At the r²SCAN+rVV10 level, K adatom on a free-standing 1T-HfSe2 monolayer containing a single top-layer Se vacancy (where it lands from below) shows a Bader charge of K of 0.89 e, a Hirshfeld magnetic moment of K of 0.00 μ_B, a total spin moment of the cell of 1 μ_B and a distance of closest approach between K and Se atoms of 3.19 Å.
According to ωB97X-D3(BJ), gaseous RhF(CO)3⁻ (doublet, anion of: tricarbonylfluororhodium) has a zero-point vibrational energy (ZPVE) of 0.662 eV, a harmonic frequency of the softest vibrational mode of 26 1/cm and a maximum harmonic vibrational wavenumber of 2090 1/cm.
According to rev-vdW-DF2, MoO(NH3)Cl4 adsorbed on Mo/N-terminated β-Mo2N(001) has a d_min(Mo_ads-Mo_surf) of 2.68 Å, a closest Cl(ads)–Mo(surf) contact of 2.41 Å, a closest O(ads)–Mo(surf) contact of 2.04 Å, a longest molybdenum-chlorine bond length in the adsorbate of 2.55 Å, an adsorbate Mo–N bond length of 2.23 Å and an adsorbate Mo–O bond length of 1.90 Å.
According to PBEsol at r²SCAN's lattice, a pair made of magnesium at the silicon position and the hydrogen interstitial in β-Si3N4 (charge -1, C1 symmetry, local vibrational mode: the 3rd highest of 3 found about its light atoms, mostly of atoms other than the defect's H, in a phonon gap) (remark: its lab check passed, but had no case like this; further local modes may be missing; may lie within the host's longitudinal optical band) has a harmonic wavenumber of 760 1/cm.